{"formula": "melilite-type distrontium magnesium disilicate", "xc": "optB86b-vdW", "E_form [eV per atom]": -3.2, "experiment": "formation enthalpy = -921.74 kcal/mol (298 K)"}
{"formula": "wolframite indium orthotantalate", "xc": "DFT-r2SCAN", "E_form [eV per atom]": -2.6}